Calculated properties

## hydrogen-passivated germanium (001) surface with 2×1 periodicity, reaction Cl(g) + H* → HCl(g) (abstraction by a radical) at a surface Sn atom next to Ge, 2.56 nm² surface cell
HSE06-D3(BJ)//r²SCAN+rVV10 with a ωB97M-V cluster correction results
remark: r2SCAN+rVV10 missed its lab check on barriers; no saddle was found
energetic span of the reaction path, desorption included (largest rise from any state to a later one): 0.19 eV

## O out-diffusion at the stepped Rh(211) surface, initial state: most stable site 2.15–4.3 Å deep, final state: most stable subsurface site down to 2.15 Å, moving atom: the most weakly adsorbed of 4 O per cell (5.6 nm⁻²), others remain adsorbed
BEEF-vdW on rescaled rev-vdW-DF2 geometries results
remark: not checked against measurements
zero-point-exclusive overall barrier height: 1.00 eV

## GaN(0001), with three F for every four top Ga atoms, ligand transfer F* + Si(CH3)4 → CH3* + SiF(CH3)3, which hands CH3 to a top Ga atom (originally bonded to 3 N and 3 F), 1.40 nm² cell
HSE06-D3(BJ)//r²SCAN+rVV10 results
remark: r2SCAN+rVV10 missed its lab check on barriers; a higher saddle may lie on the way; a more strongly bound state lies off this path; other bonds change too; the polar slab has an unscreened field
effective barrier including desorption, defined as the largest rise from any state to a later state: 1.18 eV

## inward diffusion of H at the ferromagnetic Ni(111) surface, the most weakly bound atom of an adsorbed layer of 10.5 H atoms/nm² (5 per cell), with the others left on the surface, from its most stable site up to 2.15 Å deep to that 2.15 to 4.3 Å deep
rev-vdW-DF2 results
remark: not checked against measurements
zero-point-exclusive overall barrier height: 0.49 eV
ΔE_ZPE (transition state minus initial state): 0.06 eV
prefactor of the rate constant at 300 °C: 8.1e+12 s⁻¹

## inward migration of B at Si-terminated MnP-type RhSi(011), axis setting b < a < c, 1.3 B atoms nm⁻², from the most stable adsorption site to that in the 0–2.15 Å depth window
BEEF-vdW on rescaled rev-vdW-DF2 geometries results
remark: not checked against measurements
zero-point-exclusive overall barrier height: 0.57 eV

## Re(0001) + 1.0 O nm⁻² (terrace), etch step *Re + *O → ReO(g) (the Re is an adatom, and takes O from the terrace), 1.05 nm² surface cell
RPBE//r²SCAN+rVV10 results
remark: not checked against measurements; the open-shell product is less sure
effective barrier including desorption, defined as the largest rise from any state to a later state: 6.03 eV

## Si(100)-(2×1), with one H on each dimer atom, reaction Si-H* + La(iPrCp)3 → Si-La(iPrCp)2* + iPrCpH (ligand exchange on a hydrogen-ended surface), 1.18 nm² cell
HSE06-D3(BJ)//r²SCAN+rVV10 results
remark: not checked against measurements
overall barrier for reaction and desorption, taken as the largest uphill energy difference from any earlier to any later state: 1.54 eV

## outward hopping of atomic H at the Mo(100) facet, 12 H adatoms per cell (15.1 nm⁻²), the most weakly bound one resurfacing from its preferred site at most 2.15 Å deep to its preferred surface site while the rest remain adsorbed
BEEF-vdW on rescaled rev-vdW-DF2 geometries results
remark: not checked against measurements
zero-point-exclusive overall barrier height: 0.16 eV

## beta-ZrF4 (-111), ligand transfer F* + Ga(CH3)3 → CH3* + GaF(CH3)2, which hands CH3 to a top Zr atom (originally bonded to 6 F), 1.80 nm² surface cell
RPBE//r²SCAN+rVV10 results
remark: r2SCAN+rVV10 missed its lab check on barriers; a higher saddle may lie on the way; a lower path may exist; a more strongly bound state lies off this path
effective barrier including desorption, defined as the largest rise from any state to a later state: 1.17 eV

## bare (110)-oriented GaSb substrate, etch step *Ga + *SbH2 + HBr(g) → *Ga-Br + SbH3(g) (HBr turning SbH2 into SbH3; once the site has reacted with 2 HBr), 1.58 nm² surface cell
r²SCAN+rVV10 results
remark: not checked against measurements; a better way to the gas may need less; a higher saddle may lie on the way; the barrier may be largely the molecule's release from another site; the saddle covers only a later part of the step
overall reaction barrier, taken as the greatest climb from any state to a later one on the energy profile including desorption: 1.10 eV

## outward hopping of B at the Si termination of PtSi(011), lattice parameters b < a < c, 1.3 B atoms per nm², most stable site 2.37–4.73 Å deep → most stable site 0–2.37 Å deep
rev-vdW-DF2 results
remark: not checked against measurements; a host atom moved far off its site
zero-point-exclusive overall barrier height: 0.99 eV
ΔE_ZPE (transition state minus initial state): -0.02 eV
prefactor of the rate constant at 300 °C: 7.4e+12 s⁻¹

## α-cristobalite SiO2(101) with 4.9 single silanols per nm², etch step (*O)3Si(NH2) + HF(g) + H2O(g) → (*O)2SiF(NH2) + *OH + H2O(g) (HF breaking the Si-O back bond, with H2O as the proton's relay), 1.63 nm² cell
RPBE//r²SCAN+rVV10 results
remark: r2SCAN+rVV10 missed its lab check on barriers; a better way to the gas may need less; a proton is already shared or passed in the adsorbed state; other bonds change too
overall reaction barrier, taken as the greatest climb from any state to a later one on the energy profile including desorption: 1.86 eV